When a Zn atom (with a share of the trapped electrons; neighbours O at 1.94, 2.01 and 2.20 Å; nearest metal In at 2.65 Å; 1.89 Å from the defect) at an O vacancy holding one H (charge -1; as H on metal; the missing O was bonded to 2 In, 1 Ga and 1 Zn; nearest metals In at 1.8 Å, Zn at 1.9 Å, Ga at 2.3 Å, In at 2.6 Å and Zn at 3.0 Å) in non-crystalline InGaZnO4 is calculated with HSE06 ΔSCF on r2SCAN geometries (remark: not checked against measurements; a learned potential made the glass; it may ionize in a larger cell; metals trap two of the electrons, and in HSE06 such forms are almost never as stable as charge +1; without the cell's charged background, about 0.2 eV higher per unit of positive charge), the Zn 2p binding energy relative to the average for zinc in the defect-free film is -0.34 eV.